Within DFT-PBEsol, TiGeSi2N4O2 in P1 (remark: doubtful: it includes the strain energy of another functional's geometry) is found to have a mixing energy relative to GeSiN$_2$O and TiSiN$_2$O in the Cm structure of 26.05 meV per atom.